First-principles data

HSE06 on r2SCAN+rVV10 geometries predicts that a free-standing (001) film of 4 cation layers cut from polar orthorhombic (Pca21) HfO2 (polar axis c, with 2 H2O taken up on each face and 1 × (H⁺ taken off on the positive face and H⁺ added on the negative face) per 26 Å² cell) (remark: not checked against measurements; sensitive to the arrangement of H; the k-mesh can miss a band edge) has an ionisation energy (polarization's positive face) of 6.78 eV, an ionisation energy (polarization's negative face) of 6.14 eV, an electron affinity (polarization's positive face) of 1.30 eV, an electron affinity (polarization's negative face) of 0.67 eV and a computed band gap (counting any surface states) of 5.5 eV. r2SCAN+rVV10 predicts that a slab model of the orthorhombic Pca21 Hf0.5Zr0.5O2 (011) surface (free-standing, 8 cation layers) (polar axis c, Hf and Zr in alternate planes, with 3 H2O taken up on each face and 1 × (H⁺ taken off on the positive face and H⁺ added on the negative face) per 37 Å² cell) (remark: not checked against measurements; sensitive to the arrangement of H; the k-mesh can miss a band edge) has an ionisation energy (polarization's positive face) of 6.46 eV, an ionisation energy (polarization's negative face) of 5.62 eV, an electron affinity (polarization's positive face) of 1.92 eV, an electron affinity (polarization's negative face) of 1.09 eV and a computed band gap (counting any surface states) of 4.5 eV. r2SCAN+rVV10 gives a free-standing (112) slab of tetragonal (P42/nmc) ZrO2 with 12 cation layers (indexed on a 3.6 × 3.6 × 5.2 Å cell, bare) (remark: not checked against measurements; the k-mesh can miss a band edge) an ionisation energy (mean of both faces) of 6.33 eV, an electron affinity (mean of both faces) of 2.40 eV and a computed band gap (counting any surface states) of 3.9 eV. one-shot HSE06 on r2SCAN+rVV10 orbitals and geometries gives a free-standing (10-10) film of 6 cation layers cut from wurtzite (P63mc) AlN (at +2% biaxial strain, bare) (remark: not checked against measurements; the k-mesh can miss a band edge) an ionisation energy (mean of both faces) of 6.46 eV, an electron affinity (mean of both faces) of 2.22 eV and a computed band gap (counting any surface states) of 4.2 eV. one-shot HSE06 on r2SCAN+rVV10 orbitals and geometries predicts that a free-standing (110) film of 8 cation layers cut from zinc blende (F-43m) GaN (indexed on a 4.5 × 4.5 × 4.5 Å cell, bare) (remark: not checked against measurements; the k-mesh can miss a band edge) has an ionisation energy (mean of both faces) of 6.59 eV, an electron affinity (mean of both faces) of 3.79 eV and a computed band gap (counting any surface states) of 2.8 eV. r2SCAN+rVV10 gives the 5-cation-layer free-standing (001) slab of α-PbO2-structured SnO2 (Pbcn) (indexed on a 4.7 × 5.7 × 5.2 Å cell, bare) (remark: not checked against measurements; the k-mesh can miss a band edge) an ionisation energy (mean of both faces) of 7.53 eV, an electron affinity (mean of both faces) of 6.31 eV and a computed band gap (counting any surface states) of 1.2 eV. r2SCAN+rVV10 predicts that free-standing rs-MgO(100) (bulk space group Fm-3m, thickness of 8 cation layers) (2×2 cell, with 4 H2O taken up on each face per 35 Å² cell) (remark: not checked against measurements; sensitive to the arrangement of H; the k-mesh can miss a band edge) has an ionisation energy (mean of both faces) of 4.99 eV, an electron affinity (mean of both faces) of 1.05 eV and a computed band gap (counting any surface states) of 3.9 eV. r2SCAN+rVV10 predicts that a free-standing (01-11) film of 6 cation layers cut from hexagonal (P-3m1) La2O3 (indexed on a 3.9 × 3.9 × 6.1 Å cell, 2×1 cell, with 5 H2O taken up on each face per 55 Å² cell) (remark: the same calculation in HSE06 missed its lab check; sensitive to the arrangement of H; the k-mesh can miss a band edge) has an ionisation energy (from the bulk band edge, mean of both faces) of 5.88 eV.